Computed values

At the LDA level, CrS (P63/mmc) shows a near-Fermi-level density of states (DOS, window half-width ≈ 0.2 eV) of 1.261 states/eV per atom, an average band velocity magnitude at E_F of 1.846 10⁵ m/s, a largest atomic spin magnetic moment of 1.321 Bohr magnetons, a MAE (positive for easy axis) of 0.041 meV atom⁻¹, a MAE density (easy axis if positive) of 0.533 MJ/m³ and a μ_orb of the most magnetic element of -0.042 Bohr magnetons. As measured, CrS (monoclinic, C2/c) has an ordered moment of 3.4 μB (for Cr, neutron diffraction). At the MVS level, Pb2FeNbO6 (Fm-3m) (+0.8% uniaxial strain along [110]) (remark: not the ground state) shows a largest atomic spin magnetic moment of 4.156 Bohr magnetons. Measurements on unstrained PbFe0.5Nb0.5O3 (alloy, rhombohedral perovskite, R3) find an ordered moment of 2.55 μB (polycrystal, for Fe, 4.2 K, neutron diffraction). At the PBEsol level, C3Sc4 (#220) (under biaxial strain of +0.5% in the (001) plane) shows a mean atomic volume of 13.1 Å^3/atom. According to RPA@PBEsol, Co3Ni (#221) (P = 8 GPa) (remark: doubtful: it includes the strain energy of another functional's geometry) has an enthalpy relative to the P-6m2 phase of -0.300 meV atom⁻¹.